compound & system & method & remark & C 1s XPS chemical shift with respect to C bonded to 3 H and one C in gaseous tetrakis(ethylmethylamido)hafnium [eV] \\
\hline
hydroxylated m-HfO2(-111) with 2.3 terminal OH, 2.3 bridging OH and 2.3 H2O per nm² & C atom (in C12H33HfN4; bonded to 3 H and C; one of 4 alike) of reacted Hf(NEtMe)4 (turned into C12H33HfN4 (with H from the slab, on Hf and O)), coverage 0.76 per nm² & PBEsol ΔSCF on r2SCAN+rVV10 geometries & not checked against measurements; other products may be lower & -0.38 \\